First-principles data

When Ta-site Hf in AsSiTa (P4/nmm, #129) (1 in every 8 substituted) is calculated with r2SCAN meta-GGA, the DOS within ~0.4 eV of E<sub>F</sub> is 0.234 states/eV per atom.
When a neutral vacant In site (site 1 of 2) in GaIn<sub>2</sub>Sb<sub>3</sub> (P3m1, #156) (24 atoms/cell) is calculated with r²SCAN+D4, the DOS within ~0.4 eV of E<sub>F</sub> is 0.360 states/eV per atom.
When CrMo<sub>3</sub>N<sub>4</sub> (P-3m1, #164) is calculated with DFT (PBEsol), the DOS within ~0.4 eV of E<sub>F</sub> is 0.503 states/eV per atom.
We ran RPBE on a neutral vacant Ti site (site 2 of 3) in Al<sub>2</sub>C<sub>4</sub>Mo<sub>3</sub>Ti<sub>3</sub> (P3m1, #156) (48 atoms/cell) and found that its DOS within ~0.4 eV of E<sub>F</sub> is 0.407 states/eV per atom.
We ran DFT (PBEsol) on neutral antisite Fe on the Sb sublattice in filled skutterudite Fe<sub>4</sub>LaSb<sub>12</sub> (34 atoms/cell) and found that its DOS within ~0.4 eV of E<sub>F</sub> is 0.504 states/eV per atom and its spin polarization near the Fermi level is 24.77 %.
When GaBi (gallium bismuthide) (P4/nmm, #129) is calculated with PBE+D3(BJ), the DOS within ~0.4 eV of E<sub>F</sub> is 0.363 states/eV per atom.
When Mo-site W (7-fold site) in MoPTi (Pmn2<sub>1</sub>, #31) (doped with 25% tungsten) is calculated with WC, the DOS within ~0.4 eV of E<sub>F</sub> is 0.568 states/eV per atom.
When Si-site Ga (site 3 of 5) in C<sub>4</sub>Ge<sub>2</sub>Si<sub>5</sub>Sn (P3m1, #156) (doped with 20% gallium) is calculated with r²SCAN+D3(BJ)-ATM, the DOS within ~0.4 eV of E<sub>F</sub> is 0.096 states/eV per atom.
When a neutral vacant Si site in C<sub>2</sub>SiW (R3m, #160) (28 atoms/cell) is calculated with DFT (PBEsol), the DOS within ~0.4 eV of E<sub>F</sub> is 0.379 states/eV per atom.
We ran LAK on Nb<sub>2</sub>P<sub>3</sub>Ta (P-6m2, #187) and found that its DOS within ~0.4 eV of E<sub>F</sub> is 0.205 states/eV per atom.
We ran DFT-LDA on Ti-site Nb in 1T-titanium diselenide (-3.6% biaxial strain in the (0001) plane, 1/9 doping) and found that its DOS within ~0.4 eV of E<sub>F</sub> is 0.395 states/eV per atom.
When Au<sub>3</sub>Cd (Pm-3m, #221) is calculated with rev-vdW-DF2 (remark: doubtful), the DOS within ~0.4 eV of E<sub>F</sub> is 0.332 states/eV per atom.
When a neutral vacant Ru site in LaRu<sub>2</sub>Si<sub>2</sub> (I4/mmm, #139) (25 atoms/cell) is calculated with DFT (PBE), the DOS within ~0.4 eV of E<sub>F</sub> is 0.545 states/eV per atom.
We ran r2SCAN meta-GGA on IrCoAl4 (P4/mmm) and found that its DOS within ~0.4 eV of E<sub>F</sub> is 0.336 states/eV per atom.
We ran DFT (PBE) on Ca4InBi (P4mm) (remark: doubtful) and found that its DOS within ~0.4 eV of E<sub>F</sub> is 0.693 states/eV per atom.
We ran r2SCAN meta-GGA on Al-site Si (site 2 of 5) in Al<sub>10</sub>NbW (P312, #149) (1 in every 30 substituted) (remark: doubtful: the average over energy may be far from the value at the Fermi level itself, and can even change the other way) and found that its DOS within ~0.4 eV of E<sub>F</sub> is 0.222 states/eV per atom.
When HfO<sub>4</sub>V (Cmmm, #65) is calculated with AM05 (remark: doubtful), the DOS within ~0.4 eV of E<sub>F</sub> is 0.456 states/eV per atom and the spin polarization near the Fermi level is 97.96 %.
We ran DFT-LDA on Cu (Fm-3m) and found that its DOS within ~0.4 eV of E<sub>F</sub> is 0.318 states/eV per atom.
When a neutral W interstitial in TaW2MoSe8 (Pmm2) (24-atom cell) is calculated with rev-vdW-DF2 (remark: doubtful: the cells may differ in a second way, such as a distortion that only some of them made, so their differences needn't come from the stated change), the DOS within ~0.4 eV of E<sub>F</sub> is 0.264 states/eV per atom.
We ran DFT-LDA on a neutral vacant Ga site (site 4 of 4) in Al<sub>2</sub>Ga<sub>4</sub>N<sub>5</sub>P (P3m1, #156) (36 atoms/cell) (remark: doubtful) and found that its DOS within ~0.4 eV of E<sub>F</sub> is 0.182 states/eV per atom.
When S (sulphur) (Pbam, #55) is calculated with rev-vdW-DF2, the DOS within ~0.4 eV of E<sub>F</sub> is 0.458 states/eV per atom.
When As substituting for Se (next to 3 W) in TaWSe4 (P-6m2) (under +0.5% of biaxial strain in the (0001) plane, 2.78% As) is calculated with DFT (PBEsol) (remark: doubtful: the cells may differ in a second way, such as a distortion that only some of them made, so their differences needn't come from the stated change), the DOS within ~0.4 eV of E<sub>F</sub> is 0.399 states/eV per atom.
When neutral antisite Al on the Ga sublattice in Al<sub>2</sub>Ga (C2/c, #15) (36 atoms/cell) is calculated with r2SCAN meta-GGA, the DOS within ~0.4 eV of E<sub>F</sub> is 0.392 states/eV per atom.
When a neutral Mo vacancy (site 1 of 2) in MoN (P63/mmc) (32-atom cell) is calculated with DFT (PBE), the DOS within ~0.4 eV of E<sub>F</sub> is 0.410 states/eV per atom.
We ran DFT (PBEsol) on O-site N (4-fold site) in CaO<sub>3</sub>Rh (Cmcm, #63) (doped with 5.56% nitrogen) and found that its DOS within ~0.4 eV of E<sub>F</sub> is 0.492 states/eV per atom, its spin polarization near the Fermi level is -6.47 %, its net spin magnetization integrated over the cell is 1.476 Bohr magnetons and its maximum site-projected spin moment is 0.211 Bohr magnetons.
When neutral antisite Si on the Te sublattice in a sheet of SiTe<sub>2</sub> (silicon ditelluride) (36 atoms/cell) is calculated with DFT (PBE) (remark: doubtful), the DOS within ~0.4 eV of E<sub>F</sub> is 0.400 states/eV per atom.
We ran revPBE on a (001) slab of PtSc<sub>2</sub> (Pnma, #62) (16.5 Å thick film) and found that its DOS within ~0.4 eV of E<sub>F</sub> is 1.056 states/eV per atom.
We ran RPBE+D3 on a two-dimensional crystal of Se<sub>4</sub>SiSn (remark: doubtful) and found that its DOS within ~0.4 eV of E<sub>F</sub> is 0.111 states/eV per atom.
When Hf<sub>3</sub>N<sub>2</sub> (C2/m, #12) is calculated with DFT (PBE), the DOS within ~0.4 eV of E<sub>F</sub> is 0.366 states/eV per atom.
We ran DFT (PBE) on Al<sub>2</sub>CHf<sub>6</sub>N (C2/m, #12) and found that its DOS within ~0.4 eV of E<sub>F</sub> is 0.527 states/eV per atom.
We ran r²SCAN+rVV10 on WVS4 (P-6m2) and found that its DOS within ~0.4 eV of E<sub>F</sub> is 0.154 states/eV per atom, its spin polarization near the Fermi level is -37.05 % and its maximum site-projected spin moment is 0.880 Bohr magnetons.
We ran DFT (PBEsol) on Ti-site vanadium in C<sub>3</sub>Hf<sub>2</sub>Ti (P-3m1, #164) (1 in every 4 substituted) and found that its DOS within ~0.4 eV of E<sub>F</sub> is 0.216 states/eV per atom.